DFT results

bare W(110), band of the antisymmetric Ru-C stretch of CH2 bonded to C and Ru (mixed with the skeletal bend at C bonded to three C and Ru; torsion of CH3 bonded to C; 2 modes per cell) at the reacting site after the step Ru(dmbd)(CO)3 → Ru(dmbd)(CO)2* + CO* (dmbd = 2,3-dimethylbutadiene), 1.1 nm² cell
functional: r2SCAN+rVV10
remark: such values missed their lab check in r2SCAN+rVV10; the product may have lower forms
harmonic wavenumber of the band's lowest mode: 323 cm-1
harmonic wavenumber of the band's highest mode: 334 cm-1

dimerized Ge(100)-(2×1) with one OH at the same end of every dimer in the row and one H at the opposite end, etch step (*Ge)2(*GeH)Ge(OH) + HCl(g) → (*Ge)2(*GeH)GeCl + H2O(g) (HCl replacing OH), at the Ge that loses its 1.80 Å bond, starting from O at 1.80 Å and Ge at 2.44, 2.45, 2.52 Å, 1.28 nm² surface cell
functional: r2SCAN+rVV10
remark: not checked against measurements; a proton is already shared or passed in the adsorbed state
adsorption energy before reaction (negative if bound): -0.79 eV

In2O3 in the amorphous phase, O atom (bonded to 4 In; 2.49 Å from the defect) at an O vacancy holding two H (charge 0; as two H on metals; the missing O was bonded to 4 In; nearest metals In at 2.0 Å, In at 2.2 Å, In at 2.3 Å, In at 2.4 Å and In at 3.3 Å)
functional: HSE06 on r2SCAN geometries
remark: such values missed their lab check; a learned potential made the glass
quadrupole coupling C_Q of ¹⁷O: 1.75 MHz

single H adatom on a MoSe2 monolayer
functional: r2SCAN+rVV10
distance to the nearest Se atom (at the easiest hop's saddle): 1.76 Å
height above the clean surface's outermost atom (at the easiest hop's saddle): -0.32 Å
Bader charge (at the easiest hop's saddle): -0.05 e
magnitude of its Hirshfeld spin moment (at the easiest hop's saddle): 0.02 μB

gas-phase silylation reaction SiBr4 + SiHCl3 → SiBr3SiCl3 + HBr
functional: PBE0-D3(BJ)//ωB97X-D3(BJ)
remark: not checked against measurements
activation enthalpy at 298 K (from separated reactants, singlet path): 249.3 kJ/mol

reaction Al(C2H5)F* → Al(C2H5)* + F* on Al-terminated D023-ZrAl3(110)
functional: harmonic transition-state theory on r2SCAN+rVV10//rev-vdW-DF2
remark: the same calculation in rev-vdW-DF2 missed its lab check on barriers
log10 of the forward rate constant in s⁻¹ (200 °C): 8.0
log10 of the forward rate constant in s⁻¹ (300 °C): 8.9
log10 of the forward rate constant in s⁻¹ (400 °C): 9.6
log10 of the backward rate constant in s⁻¹ (300 °C, per site at unit coverages): 9.5

a-In-Zn-O (cation ratio In:Zn = 1:2), Zn atom (bonded to 4 O at 1.90 to 2.20 Å), pristine, quenched model 3
functional: LAK on r2SCAN geometries
remark: such values missed their lab check; a learned potential made the glass
quadrupole coupling C_Q of ⁶⁷Zn: -26.5 MHz

Ru(0001)/bcc Ta(110) CSL heterointerface containing Mg, one impurity atom per 0.76 nm², near-coincidence match of 6:5 surface cells, in-plane rotation 19.5°, misfit accommodated by straining the tantalum 0.2% and -1.8%
functional: DFT (r2SCAN)
remark: not checked against measurements; an idealized interface, with no sites tried inside the Ta; the conductor would break within itself first
free-surface segregation energy from a substitutional site in bulk Ru (negative if bound) (solute on the Ta fracture surface): -1.20 eV

adsorbed 2-atom Ag cluster on hydroxylated monoclinic-phase HfO2(-111) carrying 2.3 terminal and 2.3 bridging OH per nm², energetically preferred flat adsorption geometry
functional: r2SCAN+rVV10
shortest Ag-Ag distance within the cluster: 2.53 Å
shortest distance to a surface O atom: 2.29 Å
net Bader charge on the cluster: 0.05 e
net Hirshfeld spin moment on the cluster: 0.0 μB
adhesion energy against the free cluster frozen in this shape (positive if bound): 1.80 eV

amorphous In-Ga-Zn oxide (In:Ga:Zn = 3:1:1), O atom (bonded to 3 In; 3.96 Å from the defect) at interstitial H (charge -1; as H on metal; nearest metals In at 1.9 Å, In at 2.0 Å, Zn at 2.7 Å, Ga at 2.9 Å and In at 3.4 Å)
functional: LAK on r2SCAN geometries
remark: such values missed their lab check; a learned potential made the glass; usually not the lowest form at this charge
quadrupole coupling C_Q of ¹⁷O: 5.05 MHz

a-In-Zn-O (cation ratio In:Zn = 2:1), O atom (bonded to 2 In and 2 Zn; 2.80 Å from the defect) at an O vacancy (charge 0; the missing O was bonded to 3 In and 1 Zn; nearest metals In at 1.6 Å, In at 2.1 Å, In at 2.4 Å, Zn at 2.7 Å and In at 3.7 Å)
functional: DFT (r2SCAN)
remark: not checked against measurements; a learned potential made the glass; it may ionize in a larger cell; with the core hole its sign may differ
initial-state O 1s binding-energy shift (relative to its element's mean in the defect-free film): 0.08 eV
initial-state O 1s binding-energy shift (relative to the same atom without the defect): 0.29 eV

In-Ga-Zn oxide (amorphous, 1:4:1 metal atomic ratio), O atom (bonded to 1 In and 2 Ga; 2.88 Å from the defect) at an O vacancy (charge +2; the missing O was bonded to 1 In, 1 Ga and 1 Zn; nearest metals Ga at 2.0 Å, Zn at 2.3 Å, In at 2.8 Å, Ga at 3.1 Å and Zn at 3.1 Å)
functional: DFT (r2SCAN)
remark: such values missed their lab check; a learned potential made the glass; includes a lasting rearrangement of the glass
quadrupole coupling C_Q of ¹⁷O: 5.67 MHz
field-gradient asymmetry η: 0.24

pristine Ir(111), ordered monolayer of the alkyne C8H6 (R-C≡CH → RCC* + ½ H2, R = phenyl), molecular coverage 5.24 nm⁻², 2 per periodic cell
functional: rev-vdW-DF2
remark: this kind of calculation missed its lab check
monolayer thickness (from the uncoated surface's top atom to the molecules', not counting H): 6.1 Å

β-Si3N4(0001) with 6.0 NH2 and 6.0 NH per nm², band of the wag of NH2 bonded to Hf (mixed with the bend of NH bonded to Hf and Si; one mode per cell) at the reacting site after the step N-H* + N-Hf(NH2)3* → (N)2Hf(NH2)2* + NH3 (earlier: HfCl4 binds at N-H and loses Cl as HCl, then NH3 replaces the grafted group's Cl with NH2, releasing HCl (three times)), 1.5 nm² cell
functional: DFT (PBEsol)
remark: not checked against measurements; the product may have lower forms; less sure, as it couples to atoms that were held; rough, from few k-points
infrared intensity (per cell, summed over both in-plane directions): 23 km/mol

bare MgO (100) substrate, C atom (bonded to H, O and 2 C) of intact adsorbed iPrOH, adsorbed at a surface density of 0.71 × 10¹⁴ per cm²
functional: r2SCAN ΔSCF on r2SCAN+rVV10 geometries
remark: not checked against measurements
core-level C 1s binding-energy shift (relative to C bonded to H, O and 2 C in gaseous iPrOH): -0.95 eV
initial-state part of the C 1s shift (relative to C bonded to H, O and 2 C in gaseous iPrOH): 0.11 eV
final-state (screening) part of the C 1s shift (relative to C bonded to H, O and 2 C in gaseous iPrOH): -1.06 eV

H/Si(100)-(2×1) with H-Si-Si-H dimers, etch step (*Si)2(*SiH)Si• + Cl2(g) → (*Si)2(*SiH)SiCl + Cl(g) (the dangling bond taking Cl from Cl2), 1.18 nm² supercell
functional: rev-vdW-DF2//r2SCAN+rVV10
remark: r2SCAN+rVV10 missed its lab check on barriers; other bonds change too; semilocal DFT tends to lower or remove radicals' barriers
reverse barrier (from the adsorbed products): 3.01 eV
overall barrier (largest rise from any state to a later one, desorption included): 1.87 eV